When indium silver lithium sulfide (InAg<sub>3</sub>Li<sub>4</sub>S<sub>4</sub>) (P-43m, #215) is calculated with MACE-MPA-0 (machine-learned potential), the formation enthalpy is -0.60 eV per atom.
When the Ti-Nb-Ru-Al compound TiNbRu<sub>4</sub>Al<sub>2</sub> (R-3m, #166) is calculated with PET-OMat-S (machine-learned potential), the formation enthalpy is -0.69 eV per atom.
When hafnium niobium vanadium oxide (HfNbV<sub>2</sub>O<sub>8</sub>) (P2, #3) (spins ferromagnetic) is calculated with PBE, the formation enthalpy is -2.66 eV per atom.
When sodium magnesium phosphide (NaMgP) (P6<sub>3</sub>mc, #186) is calculated with PBE+D3(BJ) (remark: doubtful: it includes the strain energy of another functional's geometry), the formation enthalpy is -0.46 eV per atom.